SrPd4Ag (F-43m, no. 216), V_Sr[0] defect, 24-atom cell, from the pure elements / r2SCAN (remark: doubtful) / energy of formation: 4.03 eV
SrCaMnSe3 (Cmcm, no. 63), V_Mn[0] defect, 36-atom cell, from the pure elements / PBEsol (remark: not the ground state) / energy of formation: 1.18 eV
Ga4PAsSb2 (Amm2, no. 38), Ga_i[0] defect, 32-atom cell, from the pure elements / PBEsol+D3 (remark: doubtful: it includes the strain energy of another functional's geometry) / energy of formation: 1.61 eV
TiCoSn (P63/mmc, no. 194), Ti_Co[0] defect, 36-atom cell, from the pure elements / mBEEF (remark: doubtful: it includes the strain energy of another functional's geometry) / energy of formation: 0.37 eV